First-principles data

Formula; Space group; System; Theory; Remark; Result
cubic ruthenium aluminide(301); Pm3̄m; unreconstructed, vicinal to Al-ended (100), second lowest-energy edge termination in PBEsol at midway chemical potentials, whose least coordinated atom is Al with 8 neighbours, with 0.5 fewer Al atoms per period than the crystal and its terraces would have; r2SCAN+rVV10 on rescaled PBEsol geometries; not checked against measurements; surface energy (chemical potentials midway between the pure elements' limits) 2.14 J m-2
cubic zirconium nitride; Fm3̄m; Si_N, rich limits set by the pure elements or spontaneous vacancies, ignoring other compounds; RPBE on r2SCAN geometries; not checked against measurements; "defect formation energy of dissolved Si, Zr-rich chemical potentials, bulk Si reference 2.27 eV; defect formation energy of dissolved Si, N-rich chemical potentials, bulk Si reference 4.24 eV"
zinc-blende boron nitride; -; N_B, charge 0; r2SCAN; such values missed their lab check; "initial-state ΔBE(N 1s) vs. defect-free crystal (single atom at r = 0.0 Å from defect center) 2.61 eV; N 1s binding-energy shift from the defect-free crystal in the initial-state approximation (average of 3 atoms 1.4 Å from the defect center) 2.00 eV; initial-state ΔBE(N 1s) vs. defect-free crystal (single atom at r = 2.3 Å from defect center) -2.81 eV; N 1s binding-energy shift from the defect-free crystal in the initial-state approximation (average of 2 atoms 2.6 Å from the defect center) 0.10 eV"
amorphous In-Ga-Zn oxide (In:Ga:Zn = 2:3:1); -; "Zn atom (bonded to 4 O; 3.66 Å from the defect) at interstitial H (charge +1; as a hydroxyl; nearest metals Ga at 2.4 Å, Ga at 2.7 Å, In at 2.7 Å, Zn at 2.8 Å and Ga at 2.9 Å)"; LAK on r2SCAN geometries; "such values missed their lab check; a learned potential made the glass"; QCC C_Q for Zn-67 15.6 MHz
perovskite SrZrO3; -; stress-free, space group Pnma, pseudocubic axes a ≤ b ≤ c; LDA; the same calculation in PBEsol on the r2SCAN+rVV10 structure missed its lab check; "high-frequency dielectric constant along a 4.64; relative permittivity at optical frequencies for E ∥ b 4.68; high-frequency relative permittivity parallel to the c axis 4.68"
OH-terminated amorphous TiO₂ (4.1 OH nm⁻²); -; reaction O-H* + Mo(cht)(CO)3 → O-Mo(CO)3(cht·H)* (Mo(cht)(CO)3 = tricarbonyl(cycloheptatriene)molybdenum), 1.46 nm² cell, gas at 10 Pa; transition-state theory on optB88-vdW//r2SCAN+rVV10; "r2SCAN+rVV10 missed its lab check on sticking probabilities; one patch of a glass that a learned potential made; the product can fall back, so it assumes a further step that takes 1 s"; "common logarithm of the net per-site reaction rate in s⁻¹ at 150 °C, competition from other reactions ignored -3.6; common logarithm of the net per-site reaction rate in s⁻¹ at 250 °C, competition from other reactions ignored -5.8; common logarithm of the net per-site reaction rate in s⁻¹ at 350 °C, competition from other reactions ignored -7.4; common logarithm of the net per-site reaction rate in s⁻¹ at 450 °C, competition from other reactions ignored -8.4"
gas-phase reaction Te(SiMe3)2 + H2O → Te(SiMe3)(OH) + SiHMe3; -; -; ωB97M-V//PBE0-D3(BJ); not checked against measurements; "reaction enthalpy at 298 K 138.4 kJ mol⁻¹; Δ_rG (298 K, 1 bar) 127 kJ mol⁻¹; Δ_rG (500 K, 1 bar) 119 kJ mol⁻¹; Δ_rG (700 K, 1 bar) 111 kJ mol⁻¹"
gaseous SnEt2Cl; -; name: chlorodiethyltin; PBE0-D3(BJ)//ωB97X-D3(BJ); not checked against measurements; "ionization energy without geometry relaxation 7.60 eV; adiabatic ionization potential 6.73 eV; vertical electron affinity 1.53 eV; adiabatic electron affinity E_ea 2.18 eV; anion vertical detachment energy 2.56 eV"